Computed values

Task: estimate the r2SCAN molecular dynamics result for the recoil ejection of SiF2 from the surface of α-quartz SiO2(0001) with 9.7 geminal silanols per nm², then modified (OH replaced by F: 6.3 per nm²) (COM kick to SiF$_{2}$ along the outward normal, 2 Si-O bonds to slab, group's Si at depth 1.28 Å from topmost atom, A$_{cell}$ = 1.44 nm², T = 0 K) (remark: not checked against measurements).
Answer: outward E$_{kin}$ of SiF$_{2}$O after escape (estimate for 18.75 eV recoil) 0.64 eV